Pd (Fm-3m), 1/6[11-2](111) slip, beside an intrinsic fault, as in twinning | DFT (r2SCAN) (remark: not checked against measurements) | unstable stacking-fault energy with the perfect crystal as zero, atoms relaxed only normal to the slip plane: 294 mJ/m² | position of the unstable stacking fault as a fraction of the slip vector (normal relaxation only): 0.5 | theoretical shear strength from the maximum slope of the γ-surface slip path, with relaxation only perpendicular to the slip plane: 2.75 GPa | generalised planar fault energy at full slip, measured from the fault-free crystal, with relaxation restricted to the normal direction: 157 mJ/m²
CdTe (F-43m), 1/6[11-2](111) slip, in the glide set, under 3% tensile strain along the plane's normal, counting the work against that constant stress | DFT (r2SCAN) (remark: not checked against measurements) | γ_us (normal relaxation only): 436 mJ/m² | position of the unstable stacking fault as a fraction of the slip vector (normal relaxation only): 0.5 | theoretical shear strength from the maximum slope of the γ-surface slip path, with relaxation only perpendicular to the slip plane: 5.49 GPa | generalised stacking fault energy at complete slip, with relaxation restricted to the normal direction: 8.6 mJ/m²
CoSi2 (Fm-3m), 1/2[1-10](111) slip, between atomic planes 1.57 Å apart, under 2% tensile biaxial strain in the plane | DFT (r2SCAN) (remark: not checked against measurements) | unstable stacking energy, atoms relaxed laterally as well as along the fault normal: 1468 mJ/m² | normalized displacement at the GSFE curve maximum, with sideways relaxation also allowed: 0.5
TiSi2 (P6222), [0001](01-10) slip, between atomic planes 0.66 Å apart | RPBE on r2SCAN geometries (remark: not checked against measurements) | γ_us (normal relaxation only): 2385 mJ/m²
Hf (P63/mmc), 1/3[2-1-10](0001) slip | PBEsol on r2SCAN geometries (remark: not checked against measurements; the true top may lie between two points) | unstable stacking energy, atoms relaxed laterally as well as along the fault normal: 441 mJ/m²
GaAs (F-43m), slip by 1/2[1-10] on (111), in the shuffle set, with 2×10²⁰ free electrons per cm³ | HSE06 on r2SCAN geometries (remark: not checked against measurements) | unstable stacking energy, atoms relaxed laterally as well as along the fault normal: 1177 mJ/m²
Al2O3 (R-3c), 1/3[20-2-1](01-12) slip, between atomic planes 1.35 Å apart | HSE06 on r2SCAN geometries (remark: not checked against measurements) | γ_us (normal relaxation only): 4396 mJ/m²
CdS (F-43m), 1/6[11-2](111) slip, in the glide set | LDA on r2SCAN geometries (remark: not checked against measurements) | γ_us (normal relaxation only): 702 mJ/m² | generalised stacking fault energy at complete slip, with relaxation restricted to the normal direction: -1.5 mJ/m²